Simulation summary

crystal  symmetry  theory  remark  alloy formation enthalpy from the Fm-3m parent compounds Cu3Al and Ni3Al [meV atom⁻¹]
Cu5NiAl2  Pn-3m  GGA-PBE  doubtful  -17.60